DFT results

orthorhombic ordered WGe₀.₆Si₁.₄ (Fmm2, No. 42), +2.25% (001) biaxial strain, out-of-plane dimension fixed | MACE-MPA-0 (machine-learned potential) | energy relative to the unstrained cell: 26.16 meV/atom | mean in-plane stress, positive in tension: 12.44 GPa
orthorhombic ordered Sn₀.₄Si₀.₆ (Imm2, No. 44), -0.5% equibiaxial strain in (100) | MACE-MPA-0 (machine-learned potential) | energy relative to the unstrained cell: 0.457 meV/atom | mean in-plane stress, positive in tension: -0.560 GPa
monoclinic ordered PtS₀.₇₅Se₀.₇₅Te₀.₅ (Pm, No. 6), +0.8% [010] uniaxial strain | PET-OMat-S (machine-learned potential) (remark: doubtful: it relaxed to a cell whose proportions differ from the given one's by over 8%) | energy relative to the unstrained cell: 0.534 meV/atom | uniaxial stress, positive in tension: 0.845 GPa
orthorhombic MnFe₂ (Fmmm, No. 69), -1.5% equibiaxial strain in (001) | MEAM (force field) | energy relative to the unstrained cell: 5.635 meV/atom | mean in-plane stress, positive in tension: -5.226 GPa
trigonal Pb₆O (P3̄1c, No. 163), -3% (0001) biaxial strain, out-of-plane dimension fixed | MACE-MPA-0 (machine-learned potential) | energy relative to the unstrained cell: 15.51 meV/atom | mean in-plane stress, positive in tension: -3.309 GPa
monoclinic NbAsI (Cm, No. 8), -1.5% [100] uniaxial strain | PET-OMat-S (machine-learned potential) | energy relative to the unstrained cell: 1.117 meV/atom | uniaxial stress, positive in tension: -0.770 GPa
tetragonal ordered In₀.₅Ga₀.₅N (P4̄m2, No. 115), +4.5% strain along the [001] axis, no transverse cell relaxation | SevenNet-l3i5 (machine-learned potential) | energy relative to the unstrained cell: 17.08 meV/atom | uniaxial stress, positive in tension: 8.707 GPa
tetragonal ordered NaTa₀.₅Nb₀.₅O₃ (P4/mmm, No. 123), +3.6% [110] uniaxial strain | PET-OMat-S (machine-learned potential) | energy relative to the unstrained cell: 11.18 meV/atom | uniaxial stress, positive in tension: 7.886 GPa